Within optB86b-vdW on r2SCAN geometries, vacancy-mediated migration of Y in AlMo₃ (space group Pm3̄n, no. 223) (substituting for Mo, as a complex with a vacant Mo site) (remark: not checked against measurements; activation energies built on it missed their lab check) is found to have a migration barrier (along [010]) of 4.42 eV, a upper bound on the migration barrier (in all three dimensions) of 4.53 eV and a top of the highest hop in which the guest moves (above the lowest guest-vacancy pair) of 4.42 eV.
Within r2SCAN+rVV10, an antiparallel bilayer of GaSe-type AlS on PtS2 sliding from AbC AccA to AbC BaaB stacking (sites labeled bottom to top, uppercase for anions and lowercase for cations, strained to the same lattice parameter) (remark: not checked against measurements) is found to have a lattice constant of 3.542 Å, a biaxial strain of the PtS2 layer of 0.41 %, a biaxial strain of the GaSe-type AlS layer of -0.42 %, a change in the electrostatic potential step (vacuum above minus below) of -70.8 mV, a switchable 2D polarization (half the magnitude of the change in the vertical dipole per area) of 0.314 pC/m and an interlayer binding energy (in AbC AccA stacking) of 16.54 meV/Å².
An O atom (bonded to 1 In and 2 Ga; 3.02 Å from the defect) at interstitial H (charge -1; as a hydroxyl; nearest metals Ga at 2.4 Å, Zn at 2.6 Å, In at 3.0 Å, Ga at 3.1 Å and Ga at 3.5 Å) in amorphous phase of In-Ga-Zn-O with 1:2:1 cation stoichiometry was studied in HSE06 on r2SCAN geometries (remark: such values missed their lab check; a learned potential made the glass; it may ionize in a larger cell; metals trap two of the electrons, and in HSE06 such forms are almost never as stable as charge +1), where its quadrupole coupling C_Q of ¹⁷O equals 4.46 MHz.
P21/c HfO₂ with 12.5% of the cations replaced by Al, charge-balanced by O vacancies at 3.12% site concentration (epitaxially strained to the (001) plane of the polar phase at 0% biaxial strain, in its own lowest-energy orientation, single Hf₂₈Al₄O₆₂ SQS) was studied in HSE06 on r2SCAN+rVV10 geometries (remark: not checked against measurements; a more distorted form of the stress-free polar phase is lower), where its energy relative to the polar Pca21 film equals -57.4 meV per formula unit.